Computed values

1. ordered Mg0.25Zn0.75F2(110) surface (#8), top layer F, then F and Zn, from the bulk band edges: r2SCAN CBM depth below vacuum 3.60 eV
2. CrO4Rb2(010) surface (#62), top layer O, then Rb2CrO2, from the bulk band edges: r2SCAN CBM depth below vacuum 3.22 eV
3. BaAg2MnV2O8 (P-3), (10-10) surface, ending in O (out of AgVO2) over AgVO (out of AgVO2) and O, from the bulk band edges: r²SCAN+U CBM depth below vacuum 3.77 eV
4. orthorhombic CsO4Re(011) surface, top layer Cs, then O, from the bulk band edges: HSE06 CBM depth below vacuum 1.69 eV